Computed values

[r²SCAN] SrRhGa2 (Cmcm): modulus of rigidity (G) = 29.7 GPa, Young's modulus of elasticity = 76.8 GPa, ν = 0.29, D_calc = 6.45 g/cm³, bulk modulus under hydrostatic loading = 58.5 GPa, universal elastic anisotropy index = 0.99